α-cristobalite SiO<sub>2</sub>(101) with 4.9 Q3 silanols (single Si-OH) per nm², reaction O-AlCl2* + H → O-AlCl* + HCl (ligand's removal by a hydrogen atom; following O-H* + AlCl3 → O-AlCl2* + HCl; the grafted Al is bonded to one O and one OH of the surface), 1.63 nm² surface cell | transition-state theory on rev-vdW-DF2//r2SCAN+rVV10 (remark: not checked against measurements) | log10(rate/s⁻¹) per free site from the gas at 1 Torr, 100 °C -4.0 | log10(rate/s⁻¹) per free site from the gas at 1 Torr, 200 °C -2.0 | log10(rate/s⁻¹) per free site from the gas at 1 Torr, 300 °C -0.7 | log10(rate/s⁻¹) per free site from the gas at 1 Torr, 400 °C 0.2
clean Si(001) 2×1, reaction Si3H8(g) → Si3H7* + H* (dissociative adsorption) at the two atoms of one dimer (bare Si and bare Si), 2.36 nm² surface cell | transition-state theory on HSE06-D3(BJ)//r2SCAN+rVV10 (remark: r2SCAN+rVV10 missed its lab check on barriers; a lower path may exist) | log10(rate/s⁻¹) per free site from the gas at 1 Torr, 600 °C 4.3 | log10(rate/s⁻¹) per free site from the gas at 1 Torr, 800 °C 3.5 | log10(rate/s⁻¹) per free site from the gas at 1 Torr, 1000 °C 3.0 | base-10 logarithm of the rate constant (s⁻¹) at 400 °C, with the adsorbed state as the initial state 10.1 | base-10 logarithm of the rate constant (s⁻¹) at 600 °C, with the adsorbed state as the initial state 10.4 | base-10 logarithm of the rate constant (s⁻¹) at 800 °C, with the adsorbed state as the initial state 10.6
OH/H-terminated Si<sub>0.5</sub>Ge<sub>0.5</sub>(100) (OH on Si and H on Ge in each dimer, alternating sides of the row), etch step (*Ge)2(*GeH)Si(OH) + HBr(g) → (*Ge)2(*GeH)SiBr + H2O(g) (HBr replacing OH), at the Si atom initially bonded to one O (1.66 Å) and three Ge (2.39, 2.39, 2.46 Å), 1.66 Å bond cleaved, 1.22 nm² surface cell | transition-state theory on HSE06-D3(BJ)//r2SCAN+rVV10 (remark: r2SCAN+rVV10 missed its lab check on barriers; one random arrangement of the alloy) | log10(r/s⁻¹) for barrier crossing per vacant site from the gas at 1 Torr and 25 °C -2.7 | log10(r/s⁻¹) for barrier crossing per vacant site from the gas at 1 Torr and 250 °C -0.7 | log10(r/s⁻¹) for barrier crossing per vacant site from the gas at 1 Torr and 600 °C 0.5 | log10 of the forward rate constant (s⁻¹) at 25 °C, starting from the adsorbed reactant 0.3 | log10 of the forward rate constant (s⁻¹) at 250 °C, starting from the adsorbed reactant 5.4 | log10 of the forward rate constant (s⁻¹) at 600 °C, starting from the adsorbed reactant 8.1